DFT results

Crystal	Case	Theory	Remark	Result
gas-phase dissociative electron attachment e⁻ + cyclohexene → C6H9 (SMILES [CH]1C=CCCC1) + H⁻	-	r2SCAN-D4//ωB97X-D3(BJ)	not checked against measurements	thermochemical threshold energy at 0 K 2.56 eV
(100) surface of Si0.5Ge0.5 in the 2×1 reconstruction with one H at each end of every dimer	etch step (*Ge)(*GeH)(*Si)SiH + H(g) → (*GeH)(*Si)SiH2 + *Ge• (H• breaking the Si-Ge back bond, from the Si side), at a site with one Si that starts bonded to H at 1.49, Si at 2.36, Ge at 2.40 and Ge at 2.45 Å, whose 2.40 Å bond breaks, 1.22 nm² cell	HSE06-D3(BJ)//r2SCAN+rVV10	its k-points omit Γ, so the gap may be too wide; one random arrangement of the alloy	calculated gap of the thin slab with its surface states (before the step) 2.07 eV; highest occupied level of the slab (before the step, relative to vacuum) -5.26 eV; lowest unoccupied level of the slab (before the step, relative to vacuum) -3.19 eV; calculated gap of the thin slab with its surface states (with the products adsorbed) 1.03 eV